Calculated properties

Q: What does r²SCAN+SOC give for neutral antisite arsenic on the lead sublattice (As_Pb) (3-fold site) in Pb₂AsI (R3m, rhombohedral) (28-atom cell, μi = μi(pure element)) (remark: doubtful: it includes the strain energy of another functional's geometry)?
A: The formation energy is 1.2 eV.

Task: estimate the r²SCAN result for a neutral oxygen-site vacancy (V_O) (site 2 of 4) in Ru₃TiO₈ (P2/m, monoclinic) (48-atom cell, μi = μi(pure element)).
Answer: formation energy 3.1 eV

Q: What does HSE give for ordered Sc₂Sn₀.₅Ge₀.₅O₂ (Cmmm, orthorhombic)?
A: The calculated band gap is 0.0 eV.

Q: What does MACE-MPA-0 (machine-learned potential) give for a lutetium-on-calcium substitution (Lu_Ca) in CdCaC₂O₆ (R3̄, rhombohedral) (substituted fraction x = 1/4)?
A: The substitution energy is -0.9 eV.